First-principles data

## LuSbO4 (space group I41/amd)
r2SCAN meta-GGA results
V/N: 14 Å³ per atom